COSnSr (P3m1) / rev-vdW-DF2 / crystal density 5.110 g/cm3 / mean nearest-neighbor separation 2.209 Å / unit-cell parameter a 3.767 Å / unit cell dimension c 6.195 Å / mean distance between the strontium site and the 3 closest atoms 2.326 Å
CdMg4O5 (I-4m2) / DFT (r2SCAN) / crystal density 3.801 g/cm3 / mean nearest-neighbor separation 1.997 Å / unit-cell parameter a 3.285 Å / unit cell dimension c 23.44 Å / mean distance between the magnesium site and the 4 closest atoms 1.978 Å